We ran rVV10 on tetragonal MnFeCo (I4mm, tetragonal) (remark: doubtful: the cells may be in different spin or electronic states, so their differences needn't come from the stated change) and found that its net moment is 0.34 μB/atom. We ran DFT-r2SCAN on tetragonal VWFe4Al2 (P4/mmm, tetragonal) (1 + 1 superlattice) and found that its net moment is 0.11 μB/atom.